Calculated properties

crystal	system	functional	remark	atoms-in-molecules (AIM) charge on Ru in the ground state [e]	Bader charge of Ru with the core hole (hole charge included) [e]
bare Ru(0001) slab	surface Ru atom (bonded to 9 Ru, and to C of the adsorbate; level with the adsorbate-free surface's top heavy atom; one of 3 alike) beside the adsorbed product of the step InMe3 → InMe2* + Me*, surface coverage 0.99 nm⁻²	r2SCAN on r2SCAN+rVV10 geometries	the product may have lower forms	0.06	-0.22